Relaxed structures from a DFT study of the reaction N-Al(NH2)(OiPr)* + NH3 → N-Al(NH2)2* + iPrOH (co-reactant's ligand exchange; following N-H* + AlMe2(OiPr) → N-AlMe(OiPr)* + CH4 and then N-AlMe(OiPr)* + NH3 → N-Al(NH2)(OiPr)* + CH4; the grafted Al is bonded to one N and two NH2 of the surface) on β-Si3N4(0001) with 6.0 NH2 and 6.0 NH per nm²

They can include metastable forms, forms that only their symmetry keeps from distorting, and reference structures, such as a clean host or a free molecule. Many lattices were held, and may come from another functional. Learned potentials proposed many of the starting structures, and made any amorphous part.

A slab (1 Al, 3 C, 53 H, 70 N, 1 O and 45 Si atoms), relaxed in r2SCAN+rVV10 with the first 60 atoms held:
173
Lattice="13.1581 0 0 -6.5791 11.3953 0 0 0 27.5" pbc="T T F"
H 10.907 0.976 6
H 6.859 1.361 6
H 1.971 1.461 6
H 4.328 4.775 6
H 0.28 5.159 6
H 8.55 5.26 6
H -2.251 8.573 6
H 6.859 8.958 6
H 1.971 9.058 6
H 4.546 1.866 6.36
H -0.657 2.727 6.36
H 9.268 3.005 6.359
H -2.033 5.664 6.36
H 5.922 6.525 6.36
H 2.69 6.803 6.359
H 4.546 9.463 6.36
H -0.657 10.323 6.36
H -3.89 10.602 6.359
N 8.772 0 7.197
Si 10.487 0.212 7.197
Si 7.731 1.378 7.197
Si 1.52 2.207 7.197
N -0.203 2.392 7.197
N 4.609 2.426 7.197
N 8.752 2.779 7.197
N 2.193 3.798 7.197
Si 3.908 4.011 7.197
Si 1.152 5.177 7.197
Si 8.099 6.006 7.197
N -1.97 6.225 7.197
N 6.376 6.19 7.197
N 2.173 6.577 7.197
N -4.386 7.597 7.197
Si -2.672 7.809 7.197
Si 7.731 8.975 7.197
Si 1.52 9.804 7.197
N -0.203 9.989 7.197
N 4.609 10.023 7.197
N -4.406 10.375 7.197
N 4.386 0 8.649
N 10.985 1.02 8.649
N 1.97 1.372 8.649
N 6.782 1.406 8.649
Si 5.059 1.591 8.649
Si -1.152 2.42 8.649
Si 9.251 3.586 8.649
N -2.193 3.798 8.649
N 4.406 4.818 8.649
N 0.203 5.205 8.649
N 8.549 5.171 8.649
Si -1.52 5.39 8.649
Si 5.427 6.218 8.649
Si 2.672 7.384 8.649
N 4.386 7.597 8.649
N -2.173 8.617 8.649
N 1.97 8.969 8.649
N 6.782 9.003 8.649
Si 5.059 9.188 8.649
Si -1.152 10.017 8.649
Si -3.908 11.183 8.649
N 8.773 0 10.133
Si 10.494 0.2 10.102
Si 7.739 1.39 10.101
Si 1.505 2.207 10.102
N -0.22 2.391 10.095
N 4.618 2.414 10.094
N 8.761 2.791 10.095
N 2.192 3.798 10.131
Si 3.912 3.998 10.1
Si 1.158 5.189 10.102
Si 8.086 6.008 10.099
N -1.963 6.211 10.094
N 6.36 6.191 10.094
N 2.181 6.59 10.095
N -4.388 7.599 10.126
Si -2.666 7.798 10.101
Si 7.737 8.989 10.104
Si 1.506 9.805 10.101
N -0.218 9.99 10.094
N 4.617 10.009 10.096
N -4.4 10.391 10.094
N 4.388 0.001 11.645
N 10.993 1 11.558
N 1.953 1.378 11.556
N 6.795 1.419 11.555
Si 5.076 1.587 11.555
Si -1.164 2.41 11.557
Si 9.244 3.602 11.557
N 10.963 3.799 11.649
N 4.409 4.801 11.554
N 0.215 5.218 11.556
N 8.531 5.174 11.55
Si -1.506 5.387 11.557
Si 5.415 6.205 11.552
Si 2.666 7.399 11.556
N 4.386 7.596 11.65
N -2.166 8.6 11.551
N 1.953 8.973 11.556
N 6.794 9.023 11.561
Si 5.076 9.184 11.557
Si -1.164 10.004 11.555
Si -3.91 11.2 11.554
N -0.158 2.422 12.939
N 4.561 2.452 12.937
N 8.745 2.73 12.94
N 6.424 6.212 12.933
N -2.01 6.256 12.938
N 2.175 6.523 12.939
N -0.162 10.009 12.941
N 4.551 10.04 12.946
N -4.398 10.325 12.934
Si 10.473 0.228 13.02
Si 7.721 1.364 13.019
Si 1.536 2.209 13.018
Si 3.896 4.024 13.015
Si 1.143 5.162 13.019
Si 8.123 6.008 13.012
Si -2.68 7.828 13.016
Si 7.735 8.962 13.024
Si 1.531 9.806 13.016
N -4.384 7.596 13.148
N 8.769 -0.001 13.182
N 2.192 3.799 13.183
H 4.138 1.817 13.617
H 9.492 2.703 13.634
H -0.496 3.103 13.621
H -2.435 5.626 13.621
H 2.936 6.472 13.617
H 6.067 6.872 13.621
H 4.072 9.409 13.593
H -3.639 10.277 13.615
H -0.508 10.679 13.629
N 10.917 1.129 14.426
N 6.717 1.287 14.424
N 2.099 1.375 14.424
N 4.344 4.925 14.424
N 0.141 5.097 14.427
N 8.685 5.211 14.432
N -2.283 8.726 14.432
N 2.104 8.973 14.423
H 5.989 9.599 14.362
H -0.531 5.844 14.548
H 1.788 8.02 14.548
N 6.787 8.97 14.464
H 1.783 0.422 14.551
H 11.9 1.334 14.552
H 6.047 2.032 14.557
H 8.353 4.279 14.636
H 5.333 5.094 14.555
H -1.31 8.913 14.627
H 8.708 5.817 15.246
H 10.494 0.799 15.284
H 7.212 1.072 15.28
H 2.027 1.906 15.282
H 3.913 4.59 15.276
H 0.638 4.899 15.286
H -2.794 8.409 15.25
H 2.01 9.507 15.278
Al 7.196 8.48 16.112
O 8.641 7.643 16.483
H -2.427 6.076 16.804
H -1.989 7.724 17.291
H 5.217 9.314 17.356
H 8.439 5.138 17.468
N 6.108 8.853 17.457
C -2.558 6.837 17.581
C -4.034 7.167 17.735
C 8.324 5.955 18.188
H 7.26 6.196 18.267
H 6.265 8.627 18.427
H -2.143 6.454 18.518
H -4.141 7.963 18.491
H 8.671 5.601 19.163

A slab (1 Al, 48 H, 71 N and 45 Si atoms), relaxed in r2SCAN+rVV10 with the first 60 atoms held:
165
Lattice="13.1581 0 0 -6.5791 11.3953 0 0 0 27.5" pbc="T T F"
H 10.907 0.976 6
H 6.859 1.361 6
H 1.971 1.461 6
H 4.328 4.775 6
H 0.28 5.159 6
H 8.55 5.26 6
H -2.251 8.573 6
H 6.859 8.958 6
H 1.971 9.058 6
H 4.546 1.866 6.36
H -0.657 2.727 6.36
H 9.268 3.005 6.359
H -2.033 5.664 6.36
H 5.922 6.525 6.36
H 2.69 6.803 6.359
H 4.546 9.463 6.36
H -0.657 10.323 6.36
H -3.89 10.602 6.359
N 8.772 0 7.197
Si 10.487 0.212 7.197
Si 7.731 1.378 7.197
Si 1.52 2.207 7.197
N -0.203 2.392 7.197
N 4.609 2.426 7.197
N 8.752 2.779 7.197
N 2.193 3.798 7.197
Si 3.908 4.011 7.197
Si 1.152 5.177 7.197
Si 8.099 6.006 7.197
N -1.97 6.225 7.197
N 6.376 6.19 7.197
N 2.173 6.577 7.197
N -4.386 7.597 7.197
Si -2.672 7.809 7.197
Si 7.731 8.975 7.197
Si 1.52 9.804 7.197
N -0.203 9.989 7.197
N 4.609 10.023 7.197
N -4.406 10.375 7.197
N 4.386 0 8.649
N 10.985 1.02 8.649
N 1.97 1.372 8.649
N 6.782 1.406 8.649
Si 5.059 1.591 8.649
Si -1.152 2.42 8.649
Si 9.251 3.586 8.649
N -2.193 3.798 8.649
N 4.406 4.818 8.649
N 0.203 5.205 8.649
N 8.549 5.171 8.649
Si -1.52 5.39 8.649
Si 5.427 6.218 8.649
Si 2.672 7.384 8.649
N 4.386 7.597 8.649
N -2.173 8.617 8.649
N 1.97 8.969 8.649
N 6.782 9.003 8.649
Si 5.059 9.188 8.649
Si -1.152 10.017 8.649
Si -3.908 11.183 8.649
N 8.773 0.003 10.118
Si 10.495 0.202 10.095
Si 7.742 1.393 10.097
Si 1.508 2.207 10.101
N -0.215 2.401 10.089
N 4.611 2.406 10.091
N 8.756 2.8 10.097
N 2.192 3.797 10.125
Si 3.913 3.997 10.106
Si 1.158 5.186 10.102
Si 8.086 6.01 10.102
N -1.96 6.214 10.096
N 6.361 6.192 10.097
N 2.182 6.588 10.094
N -4.387 7.602 10.137
Si -2.665 7.798 10.104
Si 7.731 8.988 10.1
Si 1.51 9.81 10.091
N -0.216 9.977 10.098
N 4.613 10.01 10.101
N -4.402 10.388 10.098
N 10.989 1.021 11.53
N 6.793 1.407 11.543
Si 5.074 1.56 11.539
Si -1.159 2.417 11.549
Si 2.678 7.399 11.546
N 1.976 8.978 11.538
N 1.958 1.372 11.553
Si 9.246 3.613 11.558
N -2.19 3.808 11.649
N 4.408 4.793 11.563
N 0.223 5.239 11.563
N 8.537 5.191 11.56
Si -1.499 5.393 11.562
Si 5.409 6.203 11.553
N 4.388 7.601 11.647
N -2.168 8.59 11.567
N 6.779 9.013 11.551
Si 5.051 9.212 11.594
Si -1.147 9.985 11.569
Si -3.915 11.193 11.562
N -2.189 11.366 11.653
N -0.142 2.431 12.924
N 4.566 2.402 12.916
N 8.733 2.756 12.942
N 6.419 6.224 12.928
N -2.023 6.252 12.95
Si 10.505 0.234 12.996
Si 7.721 1.382 13.005
Si 1.552 2.223 13.012
Si 3.928 3.974 13.036
Si 1.166 5.167 13.019
Si 8.104 6.004 13.028
N 2.188 6.544 12.95
Si -2.691 7.821 13.028
Si 7.709 8.951 12.99
Si 1.589 9.846 12.972
N -0.12 9.986 12.956
N 4.564 10.05 12.994
N -4.431 10.324 12.953
N 8.788 0.033 13.134
N 2.211 3.811 13.147
N 8.754 7.599 13.201
H 4.152 1.776 13.606
H 9.516 2.646 13.596
H -0.476 3.115 13.603
H -2.438 5.609 13.626
H 2.934 6.578 13.646
H -3.661 10.252 13.622
H -0.441 10.7 13.616
H 5.909 6.543 13.747
N 10.87 1.24 14.355
N 6.731 1.259 14.417
N 2.128 1.419 14.421
N 0.172 5.091 14.428
N 8.651 5.183 14.44
N -2.26 8.742 14.426
N 2.238 9.039 14.415
N 6.665 9.038 14.449
H 11.843 1.474 14.502
N 4.515 4.543 14.539
H 1.865 8.096 14.513
H -1.283 8.973 14.543
H 1.868 0.468 14.623
H 6.025 1.966 14.57
H 8.406 4.211 14.566
H 5.526 4.451 14.589
H -0.505 5.826 14.577
Al 4.441 9.146 14.627
H 4.304 5.505 14.813
H 6.718 9.996 14.796
H 10.45 0.871 15.202
H 2.261 1.986 15.246
N 4.376 7.393 15.249
H 7.079 8.466 15.183
H 1.994 9.585 15.24
H 7.25 1.069 15.266
H 0.655 4.838 15.279
H 8.648 5.704 15.305
H -2.675 8.422 15.291
H 5.173 7.134 15.826
H 3.568 7.221 15.843
N 4.395 10.236 16.123
H 4.987 11.044 16.262
H 4.381 9.731 17.004

A slab (1 Al, 48 H, 71 N and 45 Si atoms), relaxed in r2SCAN+rVV10 with the first 60 atoms held:
165
Lattice="13.1581 0 0 -6.5791 11.3953 0 0 0 27.5" pbc="T T F"
H 10.907 0.976 6
H 6.859 1.361 6
H 1.971 1.461 6
H 4.328 4.775 6
H 0.28 5.159 6
H 8.55 5.26 6
H -2.251 8.573 6
H 6.859 8.958 6
H 1.971 9.058 6
H 4.546 1.866 6.36
H -0.657 2.727 6.36
H 9.268 3.005 6.359
H -2.033 5.664 6.36
H 5.922 6.525 6.36
H 2.69 6.803 6.359
H 4.546 9.463 6.36
H -0.657 10.323 6.36
H -3.89 10.602 6.359
N 8.772 0 7.197
Si 10.487 0.212 7.197
Si 7.731 1.378 7.197
Si 1.52 2.207 7.197
N -0.203 2.392 7.197
N 4.609 2.426 7.197
N 8.752 2.779 7.197
N 2.193 3.798 7.197
Si 3.908 4.011 7.197
Si 1.152 5.177 7.197
Si 8.099 6.006 7.197
N -1.97 6.225 7.197
N 6.376 6.19 7.197
N 2.173 6.577 7.197
N -4.386 7.597 7.197
Si -2.672 7.809 7.197
Si 7.731 8.975 7.197
Si 1.52 9.804 7.197
N -0.203 9.989 7.197
N 4.609 10.023 7.197
N -4.406 10.375 7.197
N 4.386 0 8.649
N 10.985 1.02 8.649
N 1.97 1.372 8.649
N 6.782 1.406 8.649
Si 5.059 1.591 8.649
Si -1.152 2.42 8.649
Si 9.251 3.586 8.649
N -2.193 3.798 8.649
N 4.406 4.818 8.649
N 0.203 5.205 8.649
N 8.549 5.171 8.649
Si -1.52 5.39 8.649
Si 5.427 6.218 8.649
Si 2.672 7.384 8.649
N 4.386 7.597 8.649
N -2.173 8.617 8.649
N 1.97 8.969 8.649
N 6.782 9.003 8.649
Si 5.059 9.188 8.649
Si -1.152 10.017 8.649
Si -3.908 11.183 8.649
N 8.769 0.002 10.12
Si 10.492 0.202 10.094
Si 7.738 1.393 10.098
Si 1.509 2.206 10.101
N -0.213 2.398 10.089
N 4.611 2.407 10.097
N 8.757 2.795 10.092
N 2.195 3.797 10.13
Si 3.915 4.001 10.109
Si 1.158 5.186 10.102
Si 8.092 6.008 10.098
N -1.954 6.216 10.095
N 6.365 6.197 10.1
N 2.181 6.586 10.094
N -4.384 7.601 10.128
Si -2.663 7.797 10.101
Si 7.731 8.981 10.098
Si 1.508 9.809 10.093
N -0.219 9.982 10.099
N 4.612 10.012 10.099
N -4.406 10.385 10.098
N 10.987 1.018 11.529
N 6.785 1.413 11.546
Si -1.161 2.411 11.546
Si 9.256 3.608 11.548
N 8.576 5.192 11.54
Si 2.675 7.397 11.548
N 1.97 8.976 11.541
N 6.773 8.985 11.545
N 1.95 1.365 11.555
Si 5.066 1.563 11.551
N -2.183 3.803 11.643
N 4.41 4.804 11.572
N 0.223 5.233 11.562
Si -1.499 5.391 11.56
Si 5.422 6.218 11.565
N 4.382 7.603 11.635
N -2.168 8.592 11.563
Si 5.046 9.21 11.589
Si -1.151 9.988 11.569
Si -3.925 11.182 11.567
N -2.199 11.367 11.663
N -0.155 2.427 12.928
N 4.541 2.402 12.936
N 8.74 2.753 12.931
N -2.015 6.249 12.95
N 2.185 6.54 12.95
Si 10.504 0.228 12.996
Si 7.729 1.381 12.999
Si 1.535 2.216 13.006
Si 3.91 3.981 13.017
Si 1.161 5.169 13.021
Si 8.11 5.989 13.007
N 6.423 6.201 12.95
Si -2.693 7.815 13.017
Si 7.695 8.925 12.988
Si 1.582 9.843 12.978
N -0.128 9.991 12.956
N 4.568 10.047 12.989
N -4.455 10.311 12.959
N 8.787 0.03 13.129
N 2.196 3.8 13.146
N 8.756 7.585 13.167
H 4.086 1.765 13.592
H 9.519 2.652 13.591
H -0.487 3.122 13.598
H -2.441 5.61 13.623
H -3.678 10.225 13.62
H -0.447 10.703 13.618
H 5.943 5.685 13.703
H 2.883 6.637 13.691
N 10.867 1.233 14.357
N 6.734 1.274 14.411
N 2.108 1.396 14.419
N 4.572 4.673 14.45
N 0.167 5.091 14.43
N 8.655 5.17 14.424
N -2.279 8.741 14.417
N 2.225 9.057 14.423
H 1.83 0.434 14.549
H 11.841 1.465 14.498
H 6.042 2.003 14.523
H 8.375 4.206 14.541
H -1.302 8.976 14.537
N 6.651 8.963 14.451
H -0.515 5.825 14.568
H 1.852 8.123 14.57
Al 4.49 9.126 14.615
H 4.23 5.58 14.788
H 6.818 9.843 14.939
H 6.975 8.233 15.082
H 10.455 0.854 15.204
H 4.638 4.012 15.214
H 2.024 9.634 15.239
H 7.253 1.123 15.267
H 2.041 1.93 15.276
H 0.657 4.864 15.285
H 8.567 5.695 15.283
N 4.28 7.392 15.277
H -2.689 8.408 15.28
H 5.132 7.009 15.679
H 3.603 7.393 16.038
N 4.442 10.22 16.114
H 5.023 11.038 16.235
H 4.452 9.723 16.998

A slab (1 Al, 48 H, 71 N and 45 Si atoms), relaxed in r2SCAN+rVV10 with the first 60 atoms held:
165
Lattice="13.1581 0 0 -6.5791 11.3953 0 0 0 27.5" pbc="T T F"
H 10.907 0.976 6
H 6.859 1.361 6
H 1.971 1.461 6
H 4.328 4.775 6
H 0.28 5.159 6
H 8.55 5.26 6
H -2.251 8.573 6
H 6.859 8.958 6
H 1.971 9.058 6
H 4.546 1.866 6.36
H -0.657 2.727 6.36
H 9.268 3.005 6.359
H -2.033 5.664 6.36
H 5.922 6.525 6.36
H 2.69 6.803 6.359
H 4.546 9.463 6.36
H -0.657 10.323 6.36
H -3.89 10.602 6.359
N 8.772 0 7.197
Si 10.487 0.212 7.197
Si 7.731 1.378 7.197
Si 1.52 2.207 7.197
N -0.203 2.392 7.197
N 4.609 2.426 7.197
N 8.752 2.779 7.197
N 2.193 3.798 7.197
Si 3.908 4.011 7.197
Si 1.152 5.177 7.197
Si 8.099 6.006 7.197
N -1.97 6.225 7.197
N 6.376 6.19 7.197
N 2.173 6.577 7.197
N -4.386 7.597 7.197
Si -2.672 7.809 7.197
Si 7.731 8.975 7.197
Si 1.52 9.804 7.197
N -0.203 9.989 7.197
N 4.609 10.023 7.197
N -4.406 10.375 7.197
N 4.386 0 8.649
N 10.985 1.02 8.649
N 1.97 1.372 8.649
N 6.782 1.406 8.649
Si 5.059 1.591 8.649
Si -1.152 2.42 8.649
Si 9.251 3.586 8.649
N -2.193 3.798 8.649
N 4.406 4.818 8.649
N 0.203 5.205 8.649
N 8.549 5.171 8.649
Si -1.52 5.39 8.649
Si 5.427 6.218 8.649
Si 2.672 7.384 8.649
N 4.386 7.597 8.649
N -2.173 8.617 8.649
N 1.97 8.969 8.649
N 6.782 9.003 8.649
Si 5.059 9.188 8.649
Si -1.152 10.017 8.649
Si -3.908 11.183 8.649
N 8.773 0.003 10.117
Si 10.495 0.202 10.095
Si 7.742 1.393 10.097
Si 1.508 2.207 10.101
N -0.214 2.401 10.089
N 4.611 2.406 10.091
N 8.756 2.801 10.097
N 2.192 3.798 10.126
Si 3.913 3.997 10.106
Si 1.158 5.186 10.102
Si 8.086 6.01 10.102
N -1.96 6.214 10.096
N 6.361 6.192 10.097
N 2.183 6.588 10.094
N -4.387 7.602 10.137
Si -2.665 7.798 10.104
Si 7.731 8.989 10.101
Si 1.51 9.81 10.091
N -0.217 9.977 10.099
N 4.612 10.01 10.101
N -4.401 10.388 10.098
N 10.989 1.022 11.53
N 6.793 1.407 11.543
Si 5.075 1.56 11.538
Si -1.159 2.417 11.548
Si 2.678 7.399 11.546
N 1.976 8.978 11.538
N 1.958 1.372 11.553
Si 9.246 3.613 11.558
N -2.19 3.808 11.649
N 4.408 4.793 11.563
N 0.223 5.239 11.563
N 8.537 5.191 11.56
Si -1.499 5.394 11.562
Si 5.408 6.203 11.553
N 4.388 7.601 11.647
N -2.169 8.59 11.568
N 6.779 9.014 11.552
Si 5.051 9.213 11.594
Si -1.147 9.984 11.569
Si -3.914 11.193 11.562
N -2.188 11.366 11.654
N -0.141 2.432 12.923
N 4.568 2.403 12.915
N 8.734 2.756 12.942
N 6.418 6.225 12.928
N -2.023 6.251 12.95
Si 10.506 0.235 12.996
Si 7.722 1.381 13.004
Si 1.553 2.223 13.012
Si 3.929 3.973 13.035
Si 1.166 5.167 13.02
Si 8.102 6.004 13.028
N 2.188 6.545 12.951
Si -2.692 7.821 13.029
Si 7.709 8.953 12.991
Si 1.59 9.846 12.972
N -0.119 9.986 12.956
N 4.562 10.049 12.994
N -4.431 10.324 12.954
N 8.789 0.033 13.134
N 2.212 3.811 13.147
N 8.754 7.6 13.203
H 4.158 1.777 13.608
H 9.516 2.648 13.596
H -0.476 3.116 13.603
H -2.437 5.609 13.627
H 2.935 6.578 13.646
H -3.659 10.252 13.621
H -0.441 10.699 13.617
H 5.908 6.548 13.746
N 10.873 1.24 14.355
N 6.734 1.261 14.419
N 2.128 1.421 14.423
N 0.172 5.091 14.428
N 8.648 5.182 14.44
N -2.259 8.742 14.425
N 2.237 9.038 14.416
N 6.665 9.044 14.449
H 11.847 1.475 14.496
N 4.516 4.542 14.539
H 1.864 8.095 14.511
H -1.281 8.971 14.542
H 1.872 0.468 14.626
H 6.03 1.971 14.572
H 8.402 4.209 14.56
H 5.528 4.457 14.584
H -0.504 5.827 14.578
Al 4.438 9.146 14.627
H 4.301 5.501 14.816
H 6.717 10.004 14.791
H 10.462 0.864 15.203
H 2.261 1.989 15.247
N 4.378 7.393 15.25
H 7.08 8.477 15.187
H 1.99 9.584 15.24
H 7.256 1.074 15.266
H 0.657 4.838 15.279
H 8.626 5.7 15.307
H -2.673 8.424 15.291
H 5.175 7.133 15.825
H 3.57 7.22 15.843
N 4.387 10.24 16.121
H 4.996 11.033 16.27
H 4.35 9.734 17

A slab (1 Al, 48 H, 71 N and 45 Si atoms), relaxed in r2SCAN+rVV10 with the first 60 atoms held:
165
Lattice="13.1581 0 0 -6.5791 11.3953 0 0 0 27.5" pbc="T T F"
H 10.907 0.976 6
H 6.859 1.361 6
H 1.971 1.461 6
H 4.328 4.775 6
H 0.28 5.159 6
H 8.55 5.26 6
H -2.251 8.573 6
H 6.859 8.958 6
H 1.971 9.058 6
H 4.546 1.866 6.36
H -0.657 2.727 6.36
H 9.268 3.005 6.359
H -2.033 5.664 6.36
H 5.922 6.525 6.36
H 2.69 6.803 6.359
H 4.546 9.463 6.36
H -0.657 10.323 6.36
H -3.89 10.602 6.359
N 8.772 0 7.197
Si 10.487 0.212 7.197
Si 7.731 1.378 7.197
Si 1.52 2.207 7.197
N -0.203 2.392 7.197
N 4.609 2.426 7.197
N 8.752 2.779 7.197
N 2.193 3.798 7.197
Si 3.908 4.011 7.197
Si 1.152 5.177 7.197
Si 8.099 6.006 7.197
N -1.97 6.225 7.197
N 6.376 6.19 7.197
N 2.173 6.577 7.197
N -4.386 7.597 7.197
Si -2.672 7.809 7.197
Si 7.731 8.975 7.197
Si 1.52 9.804 7.197
N -0.203 9.989 7.197
N 4.609 10.023 7.197
N -4.406 10.375 7.197
N 4.386 0 8.649
N 10.985 1.02 8.649
N 1.97 1.372 8.649
N 6.782 1.406 8.649
Si 5.059 1.591 8.649
Si -1.152 2.42 8.649
Si 9.251 3.586 8.649
N -2.193 3.798 8.649
N 4.406 4.818 8.649
N 0.203 5.205 8.649
N 8.549 5.171 8.649
Si -1.52 5.39 8.649
Si 5.427 6.218 8.649
Si 2.672 7.384 8.649
N 4.386 7.597 8.649
N -2.173 8.617 8.649
N 1.97 8.969 8.649
N 6.782 9.003 8.649
Si 5.059 9.188 8.649
Si -1.152 10.017 8.649
Si -3.908 11.183 8.649
N 8.773 0.003 10.118
Si 10.495 0.202 10.095
Si 7.742 1.393 10.097
Si 1.508 2.207 10.101
N -0.214 2.401 10.089
N 4.611 2.405 10.091
N 8.757 2.8 10.097
N 2.192 3.797 10.125
Si 3.913 3.997 10.106
Si 1.159 5.186 10.102
Si 8.086 6.01 10.102
N -1.96 6.214 10.097
N 6.361 6.192 10.097
N 2.183 6.588 10.094
N -4.387 7.602 10.137
Si -2.665 7.798 10.104
Si 7.731 8.988 10.1
Si 1.51 9.81 10.091
N -0.217 9.977 10.099
N 4.613 10.01 10.101
N -4.401 10.388 10.098
N 10.989 1.022 11.53
N 6.793 1.407 11.544
Si 5.075 1.559 11.539
Si -1.159 2.417 11.548
Si 2.678 7.399 11.546
N 1.976 8.978 11.538
N 1.958 1.372 11.553
Si 9.247 3.613 11.558
N -2.19 3.808 11.649
N 4.409 4.793 11.563
N 0.224 5.239 11.563
N 8.537 5.191 11.56
Si -1.499 5.394 11.562
Si 5.408 6.203 11.552
N 4.388 7.601 11.647
N -2.168 8.59 11.568
N 6.779 9.013 11.551
Si 5.051 9.213 11.593
Si -1.147 9.985 11.569
Si -3.915 11.193 11.562
N -2.189 11.365 11.654
N -0.142 2.432 12.923
N 4.565 2.401 12.915
N 8.734 2.757 12.942
N 6.419 6.226 12.928
N -2.023 6.252 12.95
Si 10.506 0.234 12.996
Si 7.722 1.382 13.005
Si 1.552 2.223 13.013
Si 3.929 3.973 13.036
Si 1.167 5.167 13.02
Si 8.103 6.004 13.028
N 2.188 6.544 12.951
Si -2.692 7.821 13.028
Si 7.709 8.952 12.99
Si 1.589 9.846 12.973
N -0.12 9.986 12.956
N 4.564 10.05 12.993
N -4.432 10.324 12.954
N 8.788 0.034 13.135
N 2.211 3.811 13.149
N 8.754 7.599 13.201
H 4.155 1.775 13.607
H 9.517 2.648 13.596
H -0.478 3.115 13.603
H -2.434 5.61 13.628
H 2.935 6.579 13.647
H -3.66 10.251 13.621
H -0.441 10.7 13.617
H 5.908 6.545 13.746
N 10.873 1.239 14.356
N 6.734 1.263 14.419
N 2.123 1.418 14.423
N 0.172 5.092 14.428
N 8.646 5.184 14.442
N -2.262 8.742 14.426
N 2.239 9.039 14.415
N 6.665 9.038 14.449
H 11.847 1.469 14.503
N 4.521 4.541 14.539
H 1.865 8.098 14.516
H -1.285 8.971 14.549
H 1.866 0.465 14.622
H 6.03 1.973 14.574
H 8.401 4.211 14.564
H 5.533 4.458 14.577
H -0.503 5.828 14.582
Al 4.444 9.146 14.626
H 4.305 5.5 14.817
H 6.724 9.993 14.803
H 10.451 0.872 15.202
H 2.261 1.983 15.248
N 4.377 7.393 15.249
H 7.075 8.458 15.18
H 1.998 9.587 15.24
H 7.253 1.07 15.267
H 0.654 4.832 15.279
H 8.621 5.703 15.308
H -2.681 8.424 15.29
H 5.175 7.131 15.824
H 3.57 7.223 15.844
N 4.395 10.235 16.123
H 4.982 11.045 16.265
H 4.379 9.73 17.003
